1. barium calcium tungsten oxide [C2/m, #12], uniaxially strained by -1% along [001]: PBEsol energy relative to the unstrained cell 0.744 meV/atom, uniaxial stress, positive in tension -1.635 GPa
2. BaNbO8P2 [C2/m, #12], uniaxially strained by +2.25% along [100]: r²SCAN+rVV10 energy relative to the unstrained cell 1.238 meV/atom, uniaxial stress, positive in tension 1.187 GPa
3. BaO3Sn2 [C2/c, #15], applied [001]–[010] shear of +2.25%: PBEsol energy relative to the unstrained cell 0.592 meV/atom, shear stress 0.431 GPa
4. Ga2SiTe [I-42d, #122], uniaxially strained by -1% along [001]: r2SCAN energy relative to the unstrained cell 0.557 meV/atom, uniaxial stress, positive in tension -0.687 GPa
5. 3R-CuLaO2, (0001) plane strained biaxially by +2.4%: PBEsol energy relative to the unstrained cell 10.62 meV/atom, mean in-plane stress, positive in tension 3.913 GPa
6. ZnPbSn2P3Sb [P1], +1% biaxial strain in the (100) plane, other dimensions held: PBEsol energy relative to the unstrained cell 1.632 meV/atom, mean in-plane stress, positive in tension 0.956 GPa
7. AlB2N3 [Cm, #8], (001) plane strained biaxially by +1%: LDA energy relative to the unstrained cell 2.897 meV/atom, mean in-plane stress, positive in tension 5.381 GPa
8. RbMgAgTe2 [I-4m2], -1% uniaxial strain along [001]: r2SCAN energy relative to the unstrained cell 0.312 meV/atom, uniaxial stress, positive in tension -0.314 GPa
9. wurtzite cadmium(II) selenide, (10-10) plane strained biaxially by -0.5%: PBEsol+D3(BJ) energy relative to the unstrained cell 0.298 meV/atom, mean in-plane stress, positive in tension -0.333 GPa
10. Cs2F4Sr [I4/mmm, #139], +1% equibiaxial strain in (001), other strain components zero: PET-OMAD-S+D3(BJ) (machine-learned potential) energy relative to the unstrained cell 1.259 meV/atom, mean in-plane stress, positive in tension 0.861 GPa
11. MoV5 [P-3m1, #164], (0001) plane strained biaxially by +2.4%: r²SCAN+D3(BJ)-ATM (remark: doubtful) energy relative to the unstrained cell 4.770 meV/atom
12. Cu3AsTe2Se2 [C2], +3% uniaxial strain along [001], other dimensions held: SevenNet-l3i5 (machine-learned potential) energy relative to the unstrained cell 4.800 meV/atom, uniaxial stress, positive in tension 2.067 GPa